Computed values

a fit to the RPA's screening (on r2SCAN's bands) gives cubic LaF3 (lanthanum fluoride) (Pm-3n) a screening parameter of 1.52 Å⁻¹.
a fit to the RPA's screening (on r2SCAN's bands) gives monoclinic magnesium molybdenum nitride Mg3MoN4 (P2/c) a screening parameter of 1.40 Å⁻¹.
a fit to the RPA's screening (on r2SCAN's bands) predicts that tetragonal ZnGa2GeP4 (I-4) has a screening parameter of 1.25 Å⁻¹.
a fit to the RPA's screening (on r2SCAN's bands) gives AgSnF5·H2O (Pc) a screening parameter of 1.40 Å⁻¹.
a fit to the RPA's screening (on r2SCAN's bands) predicts that ZnAl2Se4 (C2/m) has a screening parameter of 1.25 Å⁻¹.
a fit to the RPA's screening (on r2SCAN's bands) gives monoclinic ScAlB2O6 (C2/c) a screening parameter of 1.53 Å⁻¹.
a fit to the RPA's screening (on r2SCAN's bands) gives monoclinic InVO4 (indium vanadate) (P2_1/m) a screening parameter of 1.46 Å⁻¹.
a fit to the RPA's screening (on r2SCAN's bands) gives tetragonal AlPO4 (aluminum phosphate) (I4_1/amd) a screening parameter of 1.54 Å⁻¹.